Calculated properties

* orthorhombic Co<sub>2</sub>(HPO<sub>2</sub>S)(HPO<sub>3</sub>)·2H<sub>2</sub>O [Pca2<sub>1</sub>, No. 29]: HSE calculated smallest direct gap 4.53 eV
* trigonal SnLi<sub>2</sub>N<sub>2</sub> [P-3m1, No. 164]: r²SCAN average volume per atom 10.0 Å³ per atom
* tetragonal InEuN [P4/nmm, No. 129]: r²SCAN enthalpy of formation -0.78 eV/atom
* trigonal TmLiTe<sub>2</sub> [P-3m1, No. 164], neutral tellurium vacancy (V<sub>Te</sub>): r2SCAN+rVV10 (remark: 4f moments left out) total magnetic moment change ΔM upon vacancy formation 0.00 μB